Computed values

the copper cadmium indium selenide Cu2CdIn2Se5 in Cm, no. 8 was studied in HSE06, where its calculated minimum direct band gap equals 0.57 eV. ordered Hg0.5Zn0.5S in P3m1, no. 156 (temperature: 300, grain: 20) was studied in Boltzmann equation in PET-MAD, on a structure that the potential relaxed and DFT didn't, where its proportion of lattice thermal conductivity due to interband phonon tunnelling at 300 K (Boltzmann transport, machine-learned interatomic potential) equals 6.00 %, its MLIP-BTE ratio of four-phonon to total scattering for heat-conducting modes at T = 300 K equals 24.0 %, its phonon MFP at 50% of cumulative κ_L at 300 K from the Boltzmann transport equation with an MLIP equals 8.6 nm, its κ_L along a at 300 K (MLIP, BTE) equals 1.91 W/(m K), its κ_lat along the b axis at 300 K from the phonon Boltzmann equation with a machine-learned potential equals 1.91 W/(m K) and its lattice contribution to the c-axis thermal conductivity at 300 K from Boltzmann transport theory with a machine learning potential (MLP) equals 1.17 W/(m K). the lanthanum lead oxide La2PbO in R-3m, no. 166 (temperature: 300) was studied in HSE06, where its proportion of heat-carrying phonon scattering due to 4-phonon interactions at 300 K (Peierls-Boltzmann equation, HSE06 hybrid functional) equals 15.0 % and its MFP below which phonons contribute 50% of κ_lat at 300 K (HSE06, BTE) equals 18.9 nm. rubidium niobate in P4mm, no. 99 was studied in PBEsol, with HSE06's band energies, where its electron weighted mobility μ_w (mobility × DOS mass^(3/2)) equals 54 cm² V⁻¹ s⁻¹, its mobility of electrons along the unique axis c of a uniaxial crystal equals 0.0 cm² V⁻¹ s⁻¹ and its valley factor (electrons) equals 6.2. Within HSE06, the cadmium beryllium telluride Cd2BeTe3 in Cc, no. 9 is found to have a calculated minimum direct band gap of 2.26 eV. Within AMSET without the carriers' screening of phonons (r²SCAN's bands fitted to HSE06's, with spin-orbit coupling), ordered Mg0.75Zn0.25Te in P-43m, no. 215 is found to have an AMSET hole drift mobility at T = 900 K of 6 cm² V⁻¹ s⁻¹, a maximum p-type power factor at 900 K from AMSET of 11.7 μW/(cm K²), a thermoelectric power from AMSET for 10¹⁹ holes/cm³ at 900 K of 489 uV/K, a maximum p-type thermoelectric figure of merit at 900 K (assumed κ_L) of 0.68, a μ_h (AMSET, 900 K, second-best axis) of 6 cm² V⁻¹ s⁻¹ and a Fröhlich scattering rate for holes in the pristine material at 900 K of 273.4 per ps. Ag2ZnSnTe4 in I-4 was studied in r²SCAN+rVV10, where its mass density equals 5.98 g cm⁻³, its formation energy with respect to competing phases equals 18 meV/atom and its cohesive energy equals 2.92 eV per atom. the strontium zinc selenide SrZnSe2 in P-4m2, no. 115 was studied in HSE06, where its calculated VBM–CBM gap equals 2.08 eV. Within r²SCAN+U, the copper vanadium oxide Cu3VO6 in Cmc21, no. 36 is found to have a modulus of elasticity in shear of 32 GPa and a Young's modulus of 82 GPa. L12 ScAl3 in Pm-3m was studied in r²SCAN, where its phonon-limited resistivity at 300 K along the most conductive direction (r2SCAN) equals 6.24 uOhm cm, its ratio of the largest to the smallest principal resistivity calculated with r2SCAN equals 1.00, its phonon-limited resistivity at 77 K from the Ziman formula (r2SCAN) equals 0.45 uOhm cm, its r2SCAN phonon-limited TCR at 300 K equals 0.412 % per K, its Drude momentum relaxation time at T = 300 K calculated with r²SCAN equals 22.3 fs and its intraband plasma energy at the r2SCAN level equals 5.93 eV. MgHgCd2S4 in I-42m was studied in DD-RSH-CAM with spin-orbit coupling, where its calculated VBM–CBM gap equals 2.76 eV. Within Boltzmann equation in r²SCAN, olivine-type calcium orthogermanate is found to have a relative coherence contribution to the lattice thermal conductivity at 300 K (BTE, r2SCAN) of 5.38 %, a κ_L,max/κ_L,min at 300 K (r2SCAN, BTE) of 1.57, a worst-direction phonon thermal conductivity k_ph at 300 K (Boltzmann transport, r2SCAN) of 5.12 W/(m K), an average frequency-normalised phonon linewidth at 300 K (Boltzmann transport, r2SCAN) of 1.56 % and a Tr(κ_L)/3 at 300 K from DFT (r2SCAN) and the Boltzmann transport equation of 7.04 W/(m K). Measurements on Ca2GeO4 (cunyite, Pnma) find a thermal conductivity of 0.03 W/(cm K) (298 K, Cr4+-doped laser crystal). Within r²SCAN, Ce4MgN5 in I4/mmm is found to have a mass density of 7.11 g cm⁻³, a formation energy with respect to competing phases of 30 meV/atom, a cohesive energy of 5.67 eV per atom and a total DOS at the Fermi energy of 0.50 per eV per atom. Within r²SCAN+D4, the yttrium arsenide Y4As3 in R-3m, no. 166 is found to have a modulus of elasticity in shear of 36 GPa and a Young's modulus of 91 GPa. Within perturbation theory (r²SCAN), Cd3O2S in Cc, no. 9 is found to have a high-frequency dielectric constant used as input to AMSET of 6.6. the lithium manganese tin oxide LiMnSnO4 in Imma, no. 74 was studied in r²SCAN+U with independent particles and r²SCAN+U's gap, where its variation of the optical absorption onset with polarisation equals 0.12 eV, its ion-clamped dielectric constant within the independent-particle approximation (IPA) equals 4.26, its linear absorption coefficient at a wavelength of 589 nm equals 3.40 per μm and its theoretical maximum solar cell efficiency for a film 50 nm thick equals 5.8 %. Ba2Cl2O2Zn in C2/m, no. 12 was studied in HSEsol, where its calculated minimum direct band gap equals 5.74 eV, its mass density equals 4.68 g cm⁻³ and its formation energy with respect to competing phases equals 38 meV/atom. The (0001) surface plane of Zr-Fe compound ZrFe3 in R-3m, no. 166 was studied in r²SCAN, where its γ_surf equals 2.33 J/m². the zinc titanium nitride ZnTi3N2 in P63/mmc, no. 194 was studied in PBEsol with the coupling to phonons, where its electronic specific heat coefficient γ equals 6.66 mJ/(mol K²). Within HSE06, Cd2ZnO3 in Imm2 is found to have a volume per atom of 14.7 Å^3/atom. Within r²SCAN, CaGa5O8 in F-43m is found to have a modulus of elasticity in shear of 39 GPa and a Young's modulus of 109 GPa. the calcium lanthanum tin oxide CaLa2SnO6 in R-3, no. 148 was studied in r²SCANh, where its net spin moment equals 0.00 Bohr magnetons per atom. Nb3P2 in P4/m was studied in r²SCAN+rVV10, from the Fermi surface, where its average plasma frequency equals 2.80 eV. Ga4GeSb2Se in I-4 was studied in DD-r²SCANH with spin-orbit coupling, where its excess of the smallest direct bandgap over the fundamental bandgap at the DD-r2SCANH level equals 0.00 eV.